Pm(0001) grown on Hf3AlN(001) by r2SCAN+rVV10 → separation work 2.67 J/m2, minimum distance across the interface d_min 2.98 Å, Φ(film) − Φ(substrate) -0.63 eV
ilmenite-type calcium stannate (01-12) grown on monoclinic alumina(100) by r2SCAN+rVV10 → separation work 1.56 J/m2, minimum distance across the interface d_min 1.89 Å, interfacial dipole shift -1.37 eV
gold(111) in contact with germanium dioxide (100) (rutile type) by r2SCAN+rVV10 (remark: this method failed a lab check: a work of adhesion's change between two substrates) → ideal work of separation (W_sep) 0.49 J/m2, interfacial work of adhesion (bounded above by 2γ of the metal) 0.49 J/m2, θc 127 degrees
Ga4GeO8(001)/lead sulfide (100) heterointerface by r2SCAN+rVV10 with HSE06 band edges → valence-band edge of the film above that of the substrate -4.40 eV